Computed values

an added carbon atom in amorphous Ta₄N₅ (in one cell, at the highest saddle of the easiest endless path, with nearby atoms N 1.45, Ta 2.09, Ta 2.22, Ta 2.25, Ta 2.33 Å away, without zero-point energy) was studied in r2SCAN (remark: not checked against measurements; a most stable site has a host atom moved to another place, and a lower one may have been missed; for H in metallic glasses such barriers are mostly above the measured ones; a learned potential made the glass), where its activation energy of diffusion equals 4.68 eV. Within HISS, Hf on Si's site near the interface of HfO2 on Si(001) (2.7 Å into the Si from interface 2, the lower (001) face of Si against HfO2, at a site bonded to 4 Si) (remark: one site in one model; not converged with the cell's size) is found to have a transition level above valence band of Si (+1/0) of 0.04 eV.